First-principles data

crystal, system, theory, remark, result
vacuum-separated ZrO2 (-111) slab containing 5 cation layers and constructed from the monoclinic structure (space group P21/c), with 6 H2O taken up on each face per 44 Å² cell, r²SCAN on r²SCAN+rVV10 geometries, not checked against measurements, E_rel w.r.t. monoclinic P21/c bulk and H2O(g) at 0 K -239.3 meV per cation
amorphous form of Ga2O3, "Ga atom (bonded to 5 O; 1.92 Å from the defect) at an O vacancy (charge +2; the missing O was bonded to 3 Ga; nearest metals Ga at 1.9 Å, Ga at 2.1 Å, Ga at 2.3 Å, Ga at 3.0 Å and Ga at 3.1 Å)", HSE06 on r²SCAN geometries, such values missed their lab check; a learned potential made the glass; includes a lasting rearrangement of the glass, gallium-71 quadrupolar coupling C_Q 17.9 MHz
SnF3(OH)3²⁻ (aq), "octahedral, singlet", ωB97M-V/SMD//B3LYP-D4 with 12 explicit outer waters, -, total intrinsic atomic orbital (IAO) charge on the outer waters -0.44 e
"supported W4 cluster on CH3-modified SiO2(101) (α-cristobalite phase, Si-CH3 density 4.9 nm⁻²)", "lowest form found, unreacted with the surface", HSE06+D3(BJ)//r²SCAN+rVV10, the same calculation in r2SCAN+rVV10 missed its lab check, "per-atom atomization energy of the supported cluster, to free atoms and the bare surface 3.46 eV; ΔE of fission into supported clusters of size 2 and 2 5.21 eV"